When V_Ga near the Al2O3/In0.5Ga0.5As(110) interface (9.1 Å into the In0.5Ga0.5As from interface 2, the lower (110) face of In0.5Ga0.5As against Al2O3, at a site bonded to 4 As) is calculated with HISS (remark: one site in one model; shallow levels aren't counted; the defect moves or rebonds away from this site), the stable charge state at the VBM of In0.5Ga0.5As is 1 e and the stable charge state for the Fermi level at the In0.5Ga0.5As conduction band minimum is -3 e.